DFT results

When a Cl atom (in BCl2; bonded to B) of reacted BCl3 (split into BCl2 (on Mo and O) and Cl (on Mo)) on Mo(110)-(2×1) with 0.5 ML of O in threefold hollow sites (coverage 0.89 per nm²) is calculated with RPBE ΔSCF on r2SCAN+rVV10 geometries (remark: its lab check passed, but had no case like this; other products may be lower), the core-level Cl 2p3/2 binding energy (from the Fermi level, calibrated to one measured line) is 200.33 eV. When a Cl atom (bonded to Hf of the surface) of the adsorbed product of the step SiMe3Cl → SiMe3* + Cl* on clean m-HfO2(-111) (coverage 0.76 per nm²) is calculated with PBEsol ΔSCF on r2SCAN+rVV10 geometries (remark: its lab check passed, but had no case like this; the product may have lower forms), the core-level Cl 2p3/2 binding energy (from the vacuum level of the adsorbate-free surface, calibrated to one measured line) is 202.82 eV. When a Cl atom (in CHCl3MoO2; bonded to Mo; Cl-Mo 2.26 Å) of the adsorbed product of the step O-MoCl4* + HCOOH → O-MoCl3(O2CH)* + HCl (earlier: MoCl5 binds at O-H and loses Cl as HCl) on α-cristobalite SiO2(101) with 4.9 single silanols per nm² (coverage 0.61 per nm²) is calculated with HSE06 ΔSCF on r2SCAN+rVV10 geometries (remark: its lab check passed, but had no case like this; the product may have lower forms), the core-level Cl 2p3/2 binding energy (from the vacuum level of the adsorbate-free surface, calibrated to one measured line) is 205.37 eV. We ran HSE06 ΔSCF on r2SCAN+rVV10 geometries on a Cl atom (bonded to B, and to Ga of the surface) of intact adsorbed BCl3 on pristine am-InGaZnO4 surface (coverage 0.86 per nm²) (remark: its lab check passed, but had no case like this; one small patch, and a learned potential made the glass; partly dissociated, with a bond stretched by over 18%; at best metastable, as a reacted form is lower) and found that its core-level Cl 2p3/2 binding energy (from the vacuum level of the adsorbate-free surface, calibrated to one measured line) is 205.30 eV. We ran RPBE ΔSCF on r2SCAN+rVV10 geometries on a Cl atom (in Cl2P; bonded to P) of reacted PCl3 (split into Cl2P (on Ni and Si) and Cl (on Si)) on NiSi(010) (clean surface, Pnma indexing, b = shortest axis) (coverage 0.89 per nm²) (remark: its lab check passed, but had no case like this; the thin slab distorts; the surface is metastable, as it has a lower form; other products may be lower) and found that its core-level Cl 2p3/2 binding energy (from the Fermi level, calibrated to one measured line) is 199.01 eV. We ran HSE06 ΔSCF on r2SCAN+rVV10 geometries on a Cl atom (bonded to Ta; Cl-Ta 2.44 Å) of intact adsorbed TaCl5 on bare α-Al2O3 (0001) substrate (coverage 0.73 per nm²) (remark: its lab check passed, but had no case like this) and found that its core-level Cl 2p3/2 binding energy (from the vacuum level of the adsorbate-free surface, calibrated to one measured line) is 202.87 eV. We ran HSE06 ΔSCF on r2SCAN+rVV10 geometries on a Cl atom (in Cl3Hf; bonded to Hf, and to Cu of the surface; one of 2 alike) of the adsorbed product of the step HfCl4 → HfCl3* + Cl* on bare Cu2O(111) (coverage 0.81 per nm²) (remark: its lab check passed, but had no case like this; another termination may be more stable; the surface is metastable, as it has a lower form; the product may have lower forms; less sure, as electrons probably drifted into a level that the hole pulls down) and found that its core-level Cl 2p3/2 binding energy (from the vacuum level of the adsorbate-free surface, calibrated to one measured line) is 204.19 eV. We ran HSE06 ΔSCF on r2SCAN+rVV10 geometries on a Cl atom (in ClMoO2; bonded to Mo) of the adsorbed product of the step O-H* + MoO2Cl2 → O-MoO2Cl* + HCl on hydroxylated (010) surface of β-Ga2O3 with OH densities of 5.8 nm⁻² (terminal) and 5.8 nm⁻² (bridging) (coverage 0.73 per nm²) (remark: its lab check passed, but had no case like this; the product may have lower forms) and found that its core-level Cl 2p3/2 binding energy (from the vacuum level of the adsorbate-free surface, calibrated to one measured line) is 204.26 eV.